thermal ALD of Ir on Ir(111) from Ir(MeCp)(chd), then O3, doses: 10 Pa for 2 s then 100 Pa for 10 s, with 5 s purges, chd: 1,3-cyclohexadiene; a mean-field microkinetic model on rev-vdW-DF2 (worse than guessing on published processes) (remark: this model missed its lab check; the model has no sink for the precursor's carbon, so any that stays limits growth; saturation is unsure, as dense layers rebuild the surface; self-limited growth; not yet steady); net Ir GPC at 200 °C: 0.32 atoms/nm²